Relaxed structures from a DFT study of interstitial In near the interface of amorphous SiO2 on amorphous InGaZnO4 (model 2)

They can include metastable forms and reference structures, such as a clean host or a free molecule. Learned potentials proposed many of the starting structures, and made any amorphous part.

A periodic cell (Ga20In21O150Si35Zn20, charge +1), relaxed in r2SCAN:
246
Lattice="11 0 0 0 11 0 0 0 26.7144" pbc="T T T"
O 6.983 1.438 0.141
In 8.401 5.769 0.137
In 10.977 9.016 0.114
O 3.5 9.057 0.125
Zn 9.002 1.142 0.241
O 7.225 3.951 0.548
Zn 10.713 3.485 0.645
O 6.718 6.933 0.737
O 6.78 9.508 0.937
O 9.723 10.514 0.975
Zn 5.923 0.232 1.114
Ga 2.53 10.517 1.101
Zn 2.665 7.573 1.266
O 9.703 7.768 1.276
O 3.958 6.242 1.674
O 4.208 0.027 1.808
O 9.506 2.379 1.778
Zn 2.333 2.53 1.775
O 1.43 9.166 1.812
O 1.002 4.051 2.034
O 1.592 0.831 2.131
O 9.073 5.301 2.111
In 8.467 9.208 2.288
Zn 10.687 6.538 2.381
Zn 10.537 0.717 2.46
In 7.878 3.413 2.603
In 5.718 6.644 2.592
O 3.56 3.336 2.929
O 1.479 6.826 2.927
In 2.837 5.239 3.188
O 6.572 1.948 3.312
O 7.465 7.62 3.459
Ga 4.541 10.239 3.481
O 8.927 10.81 3.53
O 6.738 5.047 3.642
Ga 1.609 8.573 3.655
O 3.512 8.733 3.696
O 6.35 10.173 3.747
In 0.057 3.611 3.835
Ga 8.477 5.957 3.86
Zn 4.801 2.382 4.02
O 0.146 1.627 4.236
Zn 1.895 0.816 4.295
Ga 7.334 0.655 4.443
O 9.125 4.051 4.407
O 4.428 6.25 4.405
O 10.062 6.716 4.42
O 3.839 0.616 4.491
O 0.895 10.005 4.616
O 1.542 4.641 5.071
Zn 6.872 8.666 5.123
Zn 10.059 0.081 5.159
Ga 5.709 5.134 5.336
Ga 3.704 7.704 5.453
O 1.777 7.769 5.539
O 8.616 1.348 5.638
O 4.547 3.633 5.582
O 5.014 9.008 5.949
Ga 2.752 3.612 6.136
In 0.227 6.336 6.139
O 6.637 6.728 6.114
O 8.307 9.567 6.082
O 6.165 0.959 6.212
O 2.334 1.796 6.266
In 9.019 3.246 6.428
O 7.02 4.219 6.407
In 4.292 0.069 6.513
Ga 1.072 9.479 6.468
O 10.968 10.971 6.929
O 3.972 6.655 7.017
O 9.532 5.309 7.108
Zn 7.852 0.39 7.29
Zn 6.138 2.679 7.269
Ga 7.718 5.792 7.321
O 2.678 9.878 7.252
Ga 0.873 1.483 7.416
O 10.882 3.027 7.412
O 10.854 8.313 7.434
Zn 5.553 7.742 7.488
Ga 9.032 8.835 7.573
O 2.791 4.11 7.894
O 8.03 2.267 8.128
O 1.056 6.092 8.18
O 8.185 7.4 8.348
Ga 2.961 5.951 8.358
O 4.41 0.624 8.573
Zn 0.02 4.49 8.697
O 8.359 10.126 8.773
Zn 3.329 2.501 8.863
O 5.39 3.063 8.999
O 5.405 8.748 9.038
O 1.656 1.43 9.083
O 7.181 5.238 9.065
Ga 0.652 7.816 9.224
In 3.524 9.719 9.167
O 2.565 7.747 9.531
Ga 8.591 2.701 9.808
O 4.159 5.757 9.8
Ga 8.703 6.173 9.81
Ga 5.642 4.645 9.916
O 0.495 9.577 10.021
Zn 9.823 10.572 10.007
O 9.484 4.384 10.144
O 9.952 1.507 10.157
O 10.317 7.068 10.228
In 7.017 8.947 10.295
In 5.261 1.342 10.424
Ga 0.683 1.994 10.514
O 3.672 2.639 10.841
O 1.032 3.819 10.811
O 3.485 10.605 11.048
O 7.344 2.161 11.092
Ga 3.693 7.091 11.114
O 7.874 7.125 11.173
O 6.089 10.629 11.304
O 8.724 9.742 11.511
Ga 2.73 3.923 11.646
O 5.893 4.747 11.748
In 1.56 10.125 11.73
O 5.299 7.873 11.848
Zn 10.572 4.681 11.906
O 0.903 1.111 12.096
O 2.972 5.697 12.217
In 9.653 7.953 12.239
O 2.703 8.277 12.261
In 7.638 0.406 12.423
Zn 6.919 3.397 12.662
In 4.394 9.655 12.743
O 10.772 6.307 12.844
In 6.685 6.422 12.764
Zn 1.458 7.059 13.151
O 0.3 9.073 13.292
O 2.593 3.433 13.422
O 6.198 1.836 13.472
O 8.073 4.743 13.529
O 10.337 3.47 13.599
O 8.164 7.59 13.828
O 2.442 10.5 13.789
O 8.977 0.724 13.855
In 0.953 2.114 13.885
In 3.471 5.104 14.236
O 5.6 10.477 14.184
O 5.281 6.246 14.403
Si 1.137 9.868 14.474
Si 9.172 4.105 14.567
Si 5.621 0.995 14.741
O 0.173 0.087 14.994
O 2.171 6.52 15.065
Si 9.531 10.989 15.146
O 4.167 1.56 15.205
O 8.995 9.492 15.35
O 8.305 3.041 15.439
Si 8.168 8.118 15.355
O 4.025 8.261 15.606
O 1.65 2.493 15.73
O 9.857 5.027 15.74
Si 5.302 7.266 15.697
O 6.601 8.183 15.792
O 1.431 8.932 15.753
O 6.6 1.154 16.041
Si 2.521 7.783 16.034
Si 3.184 2.448 16.103
O 3.899 4.019 16.132
O 9.194 0.793 16.5
Si 7.985 1.862 16.489
O 8.837 7.231 16.514
O 5.104 6.256 16.953
Si 9.404 5.838 17.068
Si 4.668 4.773 17.409
O 3.208 2.003 17.647
O 2.555 7.525 17.62
O 5.937 3.924 17.849
O 8.284 5.058 17.939
O 7.966 2.416 18.009
O 10.582 6.196 18.131
O 0.789 0.808 18.368
Si 7.41 3.834 18.52
O 3.655 4.848 18.644
Si 2.049 1.819 18.741
O 1.399 3.211 19.241
Si 2.596 7.932 19.178
O 9.9 9.805 19.209
O 3.018 9.472 19.445
Si 10.886 0.087 19.51
Si 10.874 6.565 19.681
O 1.141 7.565 19.774
O 2.923 1.127 19.926
O 3.655 7.057 20.013
O 7.358 3.858 20.135
Si 3.81 5.462 20.141
O 9.944 1.158 20.302
O 9.707 7.456 20.412
O 0.137 5.176 20.496
Si 9.288 9.015 20.526
Si 2.6 10.655 20.473
Si 1.265 4.01 20.643
O 0.992 10.552 20.601
O 5.259 5.247 20.751
O 7.706 9.087 20.904
O 2.659 4.753 21.022
Si 6.482 4.422 21.377
Si 9.392 0.63 21.735
O 7.775 0.56 21.826
O 0.987 2.879 21.773
O 9.841 9.996 21.788
O 3.209 10.562 21.947
O 5.845 3.21 22.241
Si 7.238 10.041 22.162
O 7.337 5.421 22.29
O 5.651 9.889 22.273
O 10.032 1.528 22.904
Si 4.414 10.612 23.01
In 0.931 8.778 23.064
Si 0.46 2.271 23.165
O 8.778 7.416 23.344
O 9.639 5.017 23.419
O 4.909 1.073 23.461
Si 8.256 5.87 23.535
Si 5.312 2.627 23.632
O 7.857 9.773 23.649
O 1.339 1.178 24.01
O 3.944 3.346 24.189
O 0.48 3.473 24.227
O 0.953 6 24.314
O 3.835 9.83 24.293
Si 8.806 8.673 24.362
Si 10.781 4.881 24.53
O 6.471 2.859 24.754
O 3.236 7.301 24.837
O 10.318 9.106 24.768
O 7.582 5.683 24.958
Si 2.075 6.332 25.45
Si 4.005 8.642 25.377
O 5.593 8.36 25.451
Si 1.182 1.247 25.653
Si 3.457 3.476 25.727
O 8.152 8.288 25.794
O 2.742 4.912 25.951
O 10.237 4.888 26.07
O 10.766 1.818 26.183
O 2.372 2.315 26.232
O 1.499 10.768 26.233
Si 6.37 2.902 26.38
O 1.303 7.149 26.607
Si 6.732 8.294 26.572
O 4.757 3.135 26.67

A periodic cell (Ga20In21O150Si35Zn20, charge +2, net moment 1 μB), relaxed in r2SCAN:
246
Lattice="11 0 0 0 11 0 0 0 26.7144" pbc="T T T"
In 8.326 5.665 0.072
O 3.574 9.039 0.088
In 10.951 9.064 0.133
Zn 8.981 1.195 0.157
O 6.93 1.422 0.184
Zn 10.741 3.491 0.595
O 7.138 3.929 0.557
O 6.744 6.918 0.737
O 1.766 1.084 0.823
O 6.698 9.472 0.939
Ga 2.657 10.465 0.902
O 9.664 10.566 0.969
Zn 5.881 0.215 1.151
Zn 2.643 7.563 1.223
O 9.753 7.846 1.338
O 9.463 2.415 1.74
O 3.955 6.246 1.657
O 1.475 9.352 1.814
O 4.17 0.023 1.895
Zn 2.187 2.434 2.024
O 0.986 4.183 1.993
O 9.036 5.312 2.074
Zn 10.699 6.5 2.336
In 8.414 9.206 2.259
Zn 10.323 0.722 2.467
In 7.839 3.41 2.588
In 5.715 6.628 2.579
O 1.495 6.916 2.861
O 3.447 3.292 3.072
In 2.801 5.252 3.136
O 0.722 1.67 3.442
O 6.559 1.972 3.401
O 7.453 7.616 3.446
Ga 4.548 10.24 3.549
O 8.913 10.793 3.543
O 6.747 5.045 3.648
Ga 1.622 8.631 3.63
O 3.514 8.739 3.748
In 0.063 3.62 3.778
Ga 8.477 5.962 3.816
O 6.366 10.19 3.79
Zn 4.772 2.366 4.087
O 9.148 3.947 4.379
O 4.412 6.216 4.393
O 10.086 6.636 4.378
Ga 7.347 0.684 4.508
O 3.863 0.582 4.633
O 0.857 10.018 4.647
Zn 1.89 0.763 4.663
O 1.498 4.662 5.067
Zn 6.906 8.619 5.123
Ga 5.703 5.115 5.338
Zn 9.902 10.669 5.263
Ga 3.697 7.67 5.45
O 1.762 7.771 5.532
O 8.766 1.292 5.648
O 4.54 3.616 5.653
O 5.071 8.94 5.948
O 8.463 9.411 6.009
Ga 2.719 3.651 6.136
In 0.217 6.315 6.147
O 6.618 6.696 6.122
O 2.142 1.883 6.242
O 6.289 0.927 6.257
In 9.031 3.253 6.436
O 7.031 4.191 6.382
Ga 1.114 9.432 6.515
In 4.482 10.922 6.59
O 0.001 10.94 6.929
O 3.95 6.637 7.016
O 9.518 5.319 7.06
Zn 6.133 2.7 7.292
Ga 7.718 5.772 7.316
O 2.733 9.856 7.25
Zn 7.959 0.467 7.382
Ga 0.799 1.481 7.5
O 10.831 3.027 7.515
Zn 5.544 7.683 7.524
O 10.876 8.291 7.466
Ga 9.049 8.786 7.615
O 2.762 4.099 7.909
O 8.028 2.307 8.146
O 1.054 6.079 8.206
Ga 2.955 5.944 8.378
O 8.154 7.38 8.36
O 4.419 0.623 8.581
O 8.39 10.126 8.739
Zn 0.105 4.461 8.809
Zn 3.33 2.493 8.869
O 5.374 3.061 9.012
O 5.406 8.796 9.002
O 1.67 1.399 9.108
O 7.184 5.205 9.055
In 3.498 9.725 9.208
Ga 0.653 7.8 9.258
O 2.564 7.74 9.551
Ga 8.606 2.705 9.835
O 4.176 5.771 9.798
Ga 8.689 6.152 9.822
Ga 5.644 4.64 9.929
O 0.498 9.568 10.045
Zn 9.813 10.55 10.044
O 9.966 1.491 10.131
O 9.482 4.383 10.176
O 10.292 7.071 10.23
In 6.957 8.912 10.351
In 5.262 1.351 10.454
Ga 0.692 1.969 10.541
O 3.655 2.628 10.848
O 1.029 3.813 10.788
O 7.349 2.15 11.098
Ga 3.688 7.08 11.139
O 3.473 10.606 11.077
O 7.855 7.1 11.179
O 6.075 10.629 11.316
O 8.695 9.722 11.508
Ga 2.724 3.916 11.662
O 5.891 4.733 11.755
O 5.305 7.885 11.835
In 1.551 10.11 11.766
Zn 10.566 4.674 11.928
O 0.894 1.098 12.121
O 2.979 5.683 12.229
In 9.64 7.939 12.249
O 2.71 8.266 12.289
In 7.616 0.39 12.456
Zn 6.937 3.393 12.672
O 10.783 6.31 12.84
In 6.675 6.406 12.784
In 4.381 9.652 12.784
Zn 1.453 7.07 13.205
O 0.299 9.054 13.321
O 2.559 3.43 13.431
O 6.182 1.84 13.47
O 8.093 4.762 13.498
O 10.345 3.483 13.6
O 9.018 0.777 13.812
O 8.144 7.603 13.821
O 2.441 10.481 13.812
In 0.932 2.106 13.912
O 5.636 10.478 14.185
In 3.446 5.088 14.269
O 5.26 6.238 14.407
Si 1.133 9.856 14.505
Si 9.18 4.132 14.559
Si 5.624 0.999 14.751
O 0.166 0.079 15
Si 9.52 0.029 15.123
O 2.17 6.522 15.104
O 4.156 1.527 15.205
Si 8.163 8.145 15.345
O 8.903 9.565 15.293
O 8.289 3.071 15.405
O 4.029 8.258 15.632
O 9.868 5.056 15.723
Si 5.292 7.241 15.718
O 1.644 2.463 15.75
O 6.611 8.126 15.829
O 1.432 8.93 15.787
O 6.606 1.186 16.043
Si 3.178 2.407 16.121
O 3.887 3.978 16.14
Si 2.526 7.786 16.08
O 9.201 0.841 16.475
Si 7.991 1.907 16.478
O 8.952 7.318 16.469
Si 9.409 5.89 17.039
O 5.06 6.224 16.958
Si 4.632 4.743 17.427
O 3.211 1.941 17.657
O 2.559 7.545 17.667
O 8.189 5.154 17.803
O 5.903 3.909 17.887
O 7.999 2.494 17.982
O 10.541 6.178 18.166
O 0.814 0.712 18.39
Si 7.415 3.909 18.471
O 3.593 4.812 18.638
Si 2.054 1.752 18.756
O 1.377 3.135 19.236
Si 2.585 7.881 19.246
O 9.921 9.735 19.264
Si 10.876 0.042 19.534
O 2.996 9.415 19.573
Si 10.849 6.519 19.723
O 1.132 7.495 19.821
O 2.934 1.074 19.949
O 3.649 6.985 20.05
O 7.465 4.002 20.08
O 9.893 1.134 20.243
Si 3.764 5.383 20.154
O 0.089 5.101 20.491
O 9.704 7.413 20.483
Si 2.564 10.632 20.541
Si 1.216 3.936 20.637
Si 9.296 8.972 20.591
O 5.207 5.104 20.744
O 0.956 10.568 20.687
O 7.697 9.033 20.915
O 2.607 4.679 21.026
Si 6.548 4.464 21.331
O 7.672 0.545 21.711
Si 9.282 0.657 21.666
O 0.915 2.797 21.752
O 9.783 10.037 21.832
Si 7.168 10.034 22.1
O 3.108 10.592 22.062
O 6.134 3.171 22.205
O 7.281 5.571 22.23
O 5.572 9.921 22.176
O 9.839 1.602 22.839
Si 4.425 10.691 22.997
Si 0.304 2.26 23.143
O 8.747 7.482 23.345
O 4.915 1.164 23.393
O 9.553 5.061 23.396
Si 8.197 5.946 23.499
Si 5.457 2.686 23.566
O 7.729 9.811 23.625
In 0.948 9.919 23.658
O 1.07 1.06 23.964
O 4.18 3.588 24.027
O 0.37 3.484 24.158
O 0.877 6.031 24.275
Si 8.726 8.748 24.33
O 3.937 9.935 24.342
Si 10.718 4.904 24.479
O 3.154 7.41 24.715
O 6.568 2.796 24.758
O 10.207 9.274 24.763
O 7.495 5.742 24.912
Si 2.038 6.388 25.349
Si 4.035 8.639 25.303
O 5.594 8.258 25.412
Si 3.485 3.553 25.5
O 2.394 2.384 25.6
O 2.781 4.994 25.809
O 8.145 8.351 25.796
O 1.394 10.511 25.827
Si 1.232 1.224 25.85
O 10.189 4.895 26.036
O 10.738 1.84 26.145
Si 6.313 2.868 26.362
O 4.699 3.127 26.551
O 1.308 7.208 26.552
Si 6.718 8.266 26.554

A periodic cell (Ga20In21O150Si35Zn20, charge +3), relaxed in HSE06:
246
Lattice="11 0 0 0 11 0 0 0 26.7144" pbc="T T T"
In 8.268 5.662 0.044
Zn 9.027 1.204 0.15
In 0.08 9.094 0.086
O 7.013 1.458 0.24
O 1.988 1.153 0.649
Zn 10.691 3.576 0.619
O 7.04 3.996 0.638
O 6.845 7.1 0.655
O 9.791 10.587 0.942
O 6.807 9.603 1.021
Ga 2.825 10.564 0.956
Zn 2.731 7.666 1.183
O 9.907 7.882 1.302
Zn 6.09 0.38 1.506
O 9.442 2.444 1.742
O 4.054 6.384 1.687
O 1.601 9.416 1.774
O 4.273 0.044 1.996
Zn 2.167 2.516 1.951
O 0.949 4.282 2.008
O 9.031 5.349 2.034
Zn 10.806 6.419 2.208
In 8.561 9.199 2.211
Zn 10.317 0.777 2.474
In 5.835 6.691 2.529
In 7.85 3.43 2.604
O 1.559 6.961 2.828
O 3.454 3.364 3.01
In 2.891 5.337 3.123
O 6.549 1.913 3.324
O 0.786 1.722 3.362
O 7.535 7.647 3.428
O 8.932 10.792 3.523
O 6.799 5.088 3.645
Ga 1.651 8.654 3.616
Ga 4.553 10.244 3.648
In 0.131 3.662 3.816
Ga 8.545 5.992 3.772
O 3.521 8.759 3.808
O 6.367 10.204 3.865
Zn 4.735 2.378 4.048
O 9.19 3.915 4.363
O 4.453 6.254 4.412
O 10.164 6.574 4.356
Ga 7.336 0.686 4.536
O 0.873 10.026 4.633
O 3.863 0.605 4.697
Zn 1.88 0.783 4.653
O 1.538 4.699 5.076
Zn 6.93 8.62 5.132
Ga 5.739 5.142 5.317
Zn 9.895 10.656 5.263
Ga 3.704 7.676 5.487
O 1.766 7.792 5.549
O 4.568 3.64 5.606
O 8.74 1.284 5.651
O 5.079 8.954 5.985
O 8.48 9.412 6.035
Ga 2.755 3.676 6.124
In 0.25 6.338 6.141
O 6.631 6.708 6.144
O 2.102 1.938 6.206
O 6.273 0.946 6.294
In 9.006 3.25 6.413
O 7.048 4.209 6.391
Ga 1.132 9.444 6.525
In 4.485 10.922 6.645
O 0.027 10.959 6.9
O 9.531 5.33 7.091
O 3.922 6.679 7.083
Zn 6.139 2.726 7.314
Ga 7.723 5.786 7.34
O 2.739 9.853 7.301
Zn 7.947 0.479 7.406
Ga 0.793 1.514 7.483
O 10.789 3.032 7.474
Zn 5.541 7.689 7.547
O 10.887 8.305 7.486
Ga 9.067 8.788 7.635
O 2.826 4.103 7.889
O 8.019 2.319 8.17
O 1.042 6.079 8.223
Ga 2.937 5.919 8.42
O 8.163 7.392 8.385
O 4.412 0.591 8.643
Zn 10.89 4.544 8.695
O 8.38 10.119 8.762
Zn 3.317 2.513 8.907
O 1.644 1.458 9.095
O 5.396 3.051 9.051
O 7.121 5.268 9.073
O 5.402 8.773 9.054
Ga 0.62 7.788 9.294
In 3.497 9.685 9.253
O 2.528 7.722 9.658
Ga 8.574 2.683 9.876
O 4.077 5.694 9.904
Ga 8.631 6.168 9.875
Ga 5.611 4.643 9.961
O 9.951 1.498 10.115
O 0.458 9.551 10.059
Zn 9.797 10.563 10.087
O 9.429 4.381 10.193
O 10.243 7.072 10.265
In 6.996 8.966 10.311
In 5.269 1.347 10.467
Ga 0.666 1.992 10.54
O 3.676 2.619 10.871
O 1.03 3.788 10.906
O 3.398 10.516 11.136
O 7.352 2.082 11.179
Ga 3.567 7.03 11.238
O 7.797 7.139 11.225
O 6.022 10.601 11.339
O 8.648 9.746 11.553
Ga 2.729 3.882 11.716
O 5.956 4.702 11.774
In 1.47 10.076 11.798
O 5.185 7.798 11.911
Zn 10.561 4.601 12.004
O 0.821 1.062 12.085
In 9.584 7.914 12.29
O 2.918 5.631 12.365
O 2.592 8.253 12.44
In 7.534 0.33 12.535
Zn 6.91 3.338 12.753
In 6.599 6.393 12.802
In 4.34 9.564 12.771
O 10.717 6.282 12.877
Zn 1.429 6.905 13.297
O 0.083 9.158 13.276
O 2.703 3.284 13.464
O 6.083 1.804 13.571
O 10.427 3.276 13.623
O 8.142 4.564 13.636
In 1.143 1.923 13.917
O 8.053 7.559 13.888
O 2.133 10.67 13.909
O 8.633 0.468 14.203
O 5.512 10.414 14.19
In 3.418 4.914 14.423
O 5.231 6.079 14.451
Si 0.916 9.823 14.52
Si 9.296 3.933 14.603
Si 5.529 0.904 14.808
O 2.133 6.342 15.197
O 10.935 10.898 15.264
O 3.913 8.203 15.434
Si 9.342 10.729 15.379
O 4.124 1.368 15.461
Si 8.023 7.899 15.47
O 8.513 2.844 15.561
O 1.286 8.72 15.611
O 10.038 4.884 15.705
Si 5.136 7.168 15.683
O 8.842 9.267 15.717
O 1.658 2.382 15.803
O 6.463 8.015 15.893
Si 2.46 7.714 16.027
O 6.583 1.016 16.061
Si 3.122 2.234 16.376
O 3.872 3.79 16.356
O 8.632 6.853 16.503
Si 7.856 1.816 16.569
O 9.067 0.614 16.866
O 4.659 6.235 16.918
Si 9.588 5.681 17.035
O 6.291 4.337 17.419
Si 4.743 4.712 17.43
O 2.545 7.752 17.615
O 2.979 1.69 17.898
O 10.772 6.312 17.942
O 0.45 0.778 17.997
O 7.67 2.356 18.055
O 8.776 4.745 18.068
Si 9.95 0.363 18.358
Si 7.471 3.913 18.449
O 9.558 9.828 18.701
Si 1.636 1.581 18.817
O 4.125 4.517 18.873
Si 2.683 7.915 19.209
O 1.2 3.077 19.259
Si 10.946 6.588 19.542
O 9.506 1.304 19.589
O 2.991 9.427 19.664
O 3.85 6.966 19.783
O 1.292 7.405 19.813
O 7.12 4.071 19.989
O 1.855 0.715 20.149
O 9.798 7.595 20.108
Si 3.899 5.417 20.21
Si 9.313 9.119 20.18
O 10.995 5.166 20.326
Si 1.166 4.059 20.555
O 2.529 4.873 20.814
O 7.816 9.075 20.808
Si 2.543 10.435 20.856
Si 9.28 0.779 21.112
O 5.115 5.244 21.226
O 9.999 10.278 21.159
O 7.7 0.575 21.385
Si 6.512 4.48 21.427
O 3.772 0.084 21.686
O 1.02 3.14 21.867
O 1.611 9.64 21.89
Si 7.399 10.1 22.017
O 9.901 1.724 22.224
O 6.241 3.121 22.25
O 7.52 5.438 22.207
O 5.887 9.819 22.436
Si 0.145 2.413 22.988
Si 4.679 10.744 22.955
O 8.235 7.729 23.279
O 8.291 10.177 23.408
O 9.771 5.8 23.515
Si 8.188 6.12 23.496
O 5.235 1.092 23.631
Si 5.621 2.664 23.647
In 0.87 10.137 23.63
O 0.858 1.23 23.873
O 4.299 3.53 24.028
O 10.677 3.487 24.056
O 3.82 9.903 24.07
Si 8.793 8.885 24.237
O 1.176 5.707 24.348
Si 10.72 5.018 24.521
O 10.394 9.005 24.579
O 3.305 7.394 24.715
O 6.707 2.906 24.84
O 7.509 5.762 24.885
Si 4.066 8.746 25.191
O 2.287 2.565 25.419
Si 2.25 6.326 25.378
O 5.652 8.556 25.413
Si 3.571 3.534 25.476
O 1.284 10.623 25.648
O 8.194 8.716 25.735
Si 1.231 1.332 25.776
O 3.094 5.026 25.915
O 10.201 5.021 26.082
O 10.785 1.922 26.229
Si 6.345 2.86 26.416
O 4.707 2.949 26.535
O 1.445 7.187 26.507
Si 6.798 8.501 26.535
O 3.526 9.199 26.648

A periodic cell (Ga20In21O150Si35Zn20, charge +2, net moment 1 μB), relaxed in HSE06:
246
Lattice="11 0 0 0 11 0 0 0 26.7144" pbc="T T T"
In 8.282 5.574 0.037
Zn 8.99 1.171 0.136
O 3.594 9.056 0.069
O 6.917 1.372 0.157
In 10.979 9.074 0.154
Zn 10.722 3.488 0.612
O 7.121 3.871 0.56
O 6.773 6.878 0.731
O 1.842 1.112 0.797
Ga 2.684 10.477 0.902
O 6.738 9.419 0.957
O 9.684 10.565 0.972
Zn 5.882 0.138 1.097
Zn 2.677 7.576 1.221
O 9.836 7.881 1.405
O 9.424 2.398 1.702
O 3.995 6.273 1.687
O 1.519 9.358 1.812
O 4.199 -0.001 1.902
Zn 2.165 2.475 2.025
O 0.944 4.224 2.015
O 9.021 5.304 2.041
Zn 10.759 6.439 2.288
In 8.465 9.206 2.265
Zn 10.297 0.758 2.484
In 7.857 3.401 2.607
In 5.755 6.631 2.584
O 1.538 6.926 2.869
O 3.436 3.328 3.076
In 2.85 5.291 3.165
O 0.731 1.702 3.436
O 7.478 7.625 3.44
O 6.574 2.002 3.45
O 8.914 10.794 3.547
Ga 1.648 8.641 3.632
Ga 4.557 10.258 3.572
O 6.782 5.061 3.656
In 0.117 3.653 3.835
Ga 8.502 5.981 3.767
O 3.53 8.76 3.785
O 6.367 10.198 3.831
Zn 4.765 2.386 4.088
O 9.181 3.89 4.362
O 4.447 6.24 4.408
O 10.13 6.549 4.357
Ga 7.339 0.687 4.528
O 0.875 10.02 4.646
O 3.867 0.595 4.652
Zn 1.883 0.778 4.676
O 1.535 4.687 5.088
Zn 6.917 8.621 5.136
Ga 5.737 5.131 5.342
Zn 9.899 10.65 5.277
Ga 3.715 7.687 5.472
O 1.772 7.786 5.54
O 4.562 3.648 5.648
O 8.751 1.261 5.672
O 5.088 8.949 5.983
O 8.505 9.362 6
In 0.241 6.342 6.143
O 6.629 6.689 6.148
O 2.149 1.917 6.241
Ga 2.752 3.673 6.155
O 6.282 0.933 6.289
In 9.02 3.231 6.41
O 7.06 4.193 6.386
Ga 1.137 9.445 6.522
In 4.489 10.928 6.609
O 0.043 10.958 6.912
O 3.939 6.665 7.04
O 9.548 5.308 7.064
Zn 6.146 2.716 7.31
Ga 7.744 5.766 7.327
O 2.751 9.862 7.272
Zn 7.956 0.481 7.412
Ga 0.816 1.5 7.502
O 10.814 3.017 7.469
Zn 5.549 7.678 7.548
O 10.898 8.311 7.48
Ga 9.065 8.785 7.627
O 2.798 4.12 7.917
O 8.04 2.324 8.159
O 1.05 6.086 8.198
Ga 2.948 5.958 8.399
O 8.189 7.365 8.353
O 4.422 0.617 8.604
Zn 10.956 4.526 8.687
O 8.409 10.127 8.73
Zn 3.321 2.524 8.913
O 5.382 3.071 9.029
O 5.421 8.787 9.035
O 1.656 1.447 9.121
O 7.174 5.231 9.063
In 3.521 9.711 9.223
Ga 0.648 7.81 9.275
O 2.553 7.74 9.569
O 4.178 5.788 9.816
Ga 8.673 6.175 9.84
Ga 8.612 2.708 9.85
Ga 5.642 4.655 9.943
O 0.481 9.565 10.082
Zn 9.797 10.55 10.064
O 9.963 1.495 10.161
O 9.482 4.395 10.158
O 10.28 7.082 10.239
In 5.279 1.363 10.444
In 6.918 8.912 10.42
Ga 0.683 1.98 10.571
O 3.694 2.64 10.88
O 1.042 3.788 10.886
O 7.354 2.154 11.111
O 3.458 10.567 11.088
Ga 3.681 7.07 11.171
O 7.843 7.109 11.203
O 6.067 10.656 11.328
O 8.665 9.718 11.523
Ga 2.733 3.892 11.716
O 5.918 4.749 11.762
In 1.545 10.103 11.783
Zn 10.587 4.68 11.938
O 5.298 7.891 11.868
O 0.906 1.092 12.144
O 3.001 5.664 12.263
In 9.628 7.946 12.262
O 2.703 8.252 12.309
In 7.607 0.4 12.467
Zn 6.925 3.392 12.692
O 10.771 6.326 12.835
In 6.675 6.404 12.811
In 4.355 9.65 12.801
Zn 1.438 7.073 13.237
O 0.299 9.048 13.336
O 6.196 1.828 13.495
O 2.587 3.425 13.485
O 8.084 4.743 13.543
O 10.342 3.469 13.615
O 8.996 0.723 13.838
O 8.138 7.597 13.838
O 2.437 10.465 13.822
In 0.94 2.115 13.922
O 5.61 10.473 14.189
In 3.45 5.095 14.299
O 5.265 6.233 14.432
Si 1.131 9.849 14.518
Si 9.181 4.106 14.581
Si 5.625 0.985 14.765
O 0.161 0.064 15.013
O 2.176 6.525 15.117
Si 9.519 10.995 15.146
O 4.168 1.53 15.221
O 8.928 9.524 15.331
O 8.309 3.036 15.429
Si 8.167 8.12 15.368
O 9.88 5.025 15.74
Si 5.298 7.23 15.744
O 4.038 8.245 15.658
O 1.649 2.43 15.762
O 1.443 8.925 15.797
O 6.617 8.112 15.855
O 6.609 1.155 16.053
Si 3.182 2.4 16.13
Si 2.533 7.783 16.095
O 3.88 3.975 16.159
O 9.195 0.803 16.497
Si 7.992 1.871 16.493
O 8.944 7.274 16.48
O 5.063 6.209 16.976
Si 9.421 5.857 17.052
Si 4.639 4.727 17.44
O 3.222 1.935 17.666
O 2.562 7.529 17.676
O 8.212 5.112 17.819
O 5.916 3.895 17.876
O 7.989 2.457 17.995
O 10.552 6.16 18.172
O 0.836 0.7 18.395
Si 7.42 3.878 18.473
O 3.617 4.794 18.661
Si 2.073 1.737 18.765
O 1.399 3.116 19.256
Si 2.599 7.863 19.252
O 9.942 9.724 19.254
Si 10.899 0.025 19.532
O 3.012 9.395 19.568
Si 10.865 6.503 19.724
O 1.15 7.472 19.825
O 2.956 1.05 19.948
O 7.459 3.98 20.077
O 3.663 6.971 20.057
O 9.917 1.118 20.234
Si 3.777 5.372 20.172
O 0.103 5.087 20.49
O 9.726 7.407 20.477
Si 2.584 10.61 20.535
Si 1.23 3.926 20.647
Si 9.315 8.963 20.577
O 0.979 10.548 20.68
O 5.212 5.095 20.773
O 7.72 9.019 20.905
O 2.615 4.674 21.037
Si 6.561 4.452 21.331
O 7.694 0.527 21.697
Si 9.301 0.642 21.651
O 0.928 2.798 21.768
O 9.799 10.026 21.814
O 3.139 10.56 22.048
Si 7.203 10.017 22.095
O 6.164 3.16 22.209
O 7.31 5.561 22.208
O 5.609 9.904 22.175
O 9.85 1.586 22.824
Si 4.454 10.672 22.98
Si 0.304 2.251 23.146
O 8.751 7.475 23.343
O 4.926 1.151 23.368
O 9.571 5.074 23.398
Si 8.207 5.941 23.484
Si 5.473 2.667 23.556
O 7.769 9.803 23.619
In 0.958 9.92 23.687
O 1.064 1.054 23.971
O 4.205 3.577 24.012
O 0.342 3.468 24.164
O 0.901 6.005 24.293
Si 8.749 8.732 24.333
O 3.98 9.918 24.328
Si 10.724 4.899 24.486
O 3.173 7.408 24.712
O 6.574 2.764 24.755
O 10.231 9.243 24.775
O 7.486 5.721 24.882
Si 4.061 8.632 25.297
Si 2.067 6.378 25.351
O 5.613 8.239 25.432
Si 3.503 3.545 25.477
O 2.393 2.4 25.556
Si 1.254 1.232 25.849
O 2.83 4.994 25.8
O 8.167 8.33 25.794
O 1.401 10.519 25.836
O 10.177 4.891 26.034
O 10.767 1.836 26.168
Si 6.304 2.816 26.354
O 4.697 3.089 26.533
O 1.346 7.195 26.555
Si 6.75 8.229 26.558
